DFT results

When N_O near the a-Al₂O₃/a-InGa₃Zn₂O₈ interface (1.8 Å into the amorphous Al2O3 from interface 1, at a site bonded to 2 Al + 1 Ga) is calculated with TASK (remark: one site in one model; shallow levels aren't counted; includes a wider rearrangement of the stack; a more oxidized form may be more stable), the equilibrium charge state for EF = E_VBM of a-InGa₃Zn₂O₈ is 3 e and the q(EF = E_CBM), a-InGa₃Zn₂O₈ is -1 e.